## Ag2CuAl3 (P3m1)
r²SCAN results
phonon-limited resistivity at 300 K: 7.4 μΩ cm